Computed values

Ni5Si [Cmmm], (010) surface, 15.3 Å film / DFT-HSE06 (remark: doubtful: it includes the strain energy of another functional's geometry) / surface energy: 2.45 J/m²
Ag2AuSn4 [C2/m, No. 12] / DFT-HSE06 / computed band gap: 0.00 eV
FeCo6Ni2, (001) film, about 10 Å thick (on the ordered crystal's own axes), with Pd for the outermost Co / DFT-r2SCAN / net moment: 1.37 μB per atom
Al4Au3GeLa2 [P-4m2, No. 115], neutral Ge_i, 30-atom supercell / DFT-HSE06 / density of states within about 0.4 eV of the Fermi level: 0.253 states/eV per atom
CaFeGe2Ir [I-4m2, No. 119] / DFT-PBEsol / volume: 16.9 Å³ per atom
BaNb5O8 [P4/m, No. 83], neutral Nb_i, 28-atom supercell / DFT-HSE06 / density of states within about 0.4 eV of the Fermi level: 0.150 states/eV per atom
GeSbY2, (001) slab, roughly 8 angstroms thick, using the ordered phase's crystallographic axes / DFT-PBEsol / density of states within about 0.2 eV of the Fermi level: 0.554 states/eV per atom
As2Ir2SeTe [P21, No. 4] / DFT-PBEsol / onset of strong absorption (10 per μm): 1.775 eV / reflectance at 589 nm: 50.99 % / refractive index at 589 nm: 5.692 / extinction coefficient at 589 nm: 1.296 / refractive index at 193 nm: 1.596 / extinction coefficient at 193 nm: 2.647
MgHgTe2 [I-42d] / PET-OMAD-S (machine-learned potential) / shear modulus (Hill average): 8.20 GPa / Young's modulus (Hill average): 22.92 GPa / elastic constant C11: 42.57 GPa / elastic constant C12: 34.69 GPa / elastic constant C13: 34.01 GPa / elastic constant C33: 42.99 GPa
(110) Co2SnTi surface [P4/mmm, No. 123], t_film = 4.3 Å / PET-OMat-S (machine-learned potential) / surface energy: 1.03 J/m²
Mg2Cu3Zn [P63/mmc], neutral Mg-on-Zn antisite, 36-atom cell, from the pure elements / DFT-HSE06 (remark: doubtful: it includes the strain energy of another functional's geometry) / defect formation energy: 0.59 eV
(100) Au2Zr surface [I4/mmm, No. 139], t_film = 5.3 Å / DFT-r2SCAN / mean distance to the nearest neighbour: 2.785 Å / distance between the film's outermost nuclei: 3.491 Å / shortest distance between two atoms: 2.773 Å
(101) B2CoFe2 surface [P4/mbm, No. 127], t_film = 7.6 Å / BEEF-vdW / net moment: 0.93 μB per atom
(100) IrRu3 surface [Imm2, No. 44], t_film = 6.8 Å / DFT (LDA) / work function: 4.56 eV
Ag2Cs2HfSe4 [C222, No. 21], Nb_Hf, sublattice concentration 1/4 / DFT-HSE06 / computed widest gap near the Fermi level: 1.365 eV / computed gap between filled and empty levels: 1.255 eV / net spin moment of the cell: 1 μB / largest spin moment on one atom: 0.720 μB
F6K2Ru [P-3m1, No. 164], neutral v_F, 27-atom supercell / DFT-r2SCAN (remark: doubtful) / net spin moment of the cell: 7 μB / largest spin moment on one atom: 1.943 μB
CsS3Sn, (110) slab, thickness t ≈ 7 Å / HISS / computed band gap: 3.55 eV
(10-10) CaHgSn surface [P63mc, No. 186], t_film = 12.5 Å / PET-OMat-S (machine-learned potential) / surface energy: 0.76 J/m²
Co8Ni3 [C2/m] / DFT-r2SCAN / net moment: 1.52 μB per atom
BaRuP [P4/nmm], (100) surface, 6.0 Å film / HSEsol+SOC / computed band gap: 0.00 eV
CMn2Sc2Si2 [I4/mmm, No. 139], neutral C_Si, 35-atom supercell / r2SCAN+rVV10 / density of states within about 0.4 eV of the Fermi level: 0.620 states/eV per atom / spin polarisation near the Fermi level: 3.69 % / net spin moment of the cell: 16.49 μB / largest spin moment on one atom: 2.572 μB
CoC14N2H18O5 [Pm, No. 6], P_O (site 1 of 5), sublattice concentration 1/5 / r2SCAN+rVV10 (remark: doubtful) / computed widest gap near the Fermi level: 1.130 eV / computed gap between filled and empty levels: 0.775 eV
Sr2FeO3 [Immm], (010) surface, 7.6 Å film / DFT-r2SCAN / net moment: 0.67 μB per atom
CuPdRhTi [Pmmm, No. 47], Ta_Ti, sublattice concentration 1/8 / DFT-PBEsol / substitution energy: 1.00 eV
Sr2Pd3AuGa4 [P-4m2], neutral Sr vacancy, 30-atom cell / DFT-r2SCAN / density of states within about 0.4 eV of the Fermi level: 0.457 states/eV per atom
Fr2ScTlBr6 [Fm-3m] / HISS / computed widest gap near the Fermi level: 5.064 eV / computed gap between filled and empty levels: 5.064 eV
Mn5Si3-type Si3Zr5, Bi_Zr (8-fold site), with 3.33% bismuth / DFT-PBEsol / density of states within about 0.4 eV of the Fermi level: 0.566 states/eV per atom
(010) Pb3Se2SnTe2 surface [Cm, No. 8], t_film = 6.6 Å / DFT-r2SCAN / ionization potential: 4.57 eV
MoAl5 [R-3c], Fe substituting for Al (next to 9 Al and 3 Mo), 10% Fe / PBEsol+DMFT / largest lasting moment of a d shell in the paramagnet: 1.168 μB / largest instantaneous moment of a d shell: 2.040 μB
In5Rh [Pmma, No. 51], Tl_In (site 2 of 4), sublattice concentration 1/20 / r2SCAN+SOC (remark: doubtful: it includes the strain energy of another functional's geometry) / substitution energy: 0.15 eV
(100) tetragonal CoO6Sr2W surface, t_film = 5.5 Å / DFT (LDA) (remark: not the ground state) / ionization potential: 4.35 eV
Si6Sr [Cmcm, No. 63], Al_Si (site 2 of 3), sublattice concentration 1/36 / WC / density of states within about 0.4 eV of the Fermi level: 0.292 states/eV per atom